When Al(iPr)3 adsorbed on α-cristobalite SiO2(101) with 4.9 single silanols per nm² (not dissociated, surface concentration 0.61E14 cm-2) is calculated with r²SCAN+rVV10, the energy cost of deforming the surface to its adsorbed geometry is 0.20 eV, the adsorbate contribution to the deformation energy is 0.21 eV, the adsorbate-slab interaction energy, excluding deformation energies is -1.86 eV and the dispersion component of the adsorption energy from the nonlocal correlation functional is -0.52 eV.